Calculated properties

| Compound | Space group | Case | Theory | Remark | Isotropic HFCC of titanium-47 [MHz] | ⁴⁷Ti anisotropic hyperfine coupling b (A∥ = a + 2b) [MHz] |
|---|---|---|---|---|---|---|
| anatase TiO2 | I4_1/amd | Ti-site Fe, charge -2, spin 2, about D2d symmetry, nucleus: Ti with 6 O at 1.87 to 2.02 Å, 3.02 Å from the atom with the most spin, mean of 4 alike | DFT-HSE06 | hardly checked against measurements for such a metal | -0.38 | -0.20 |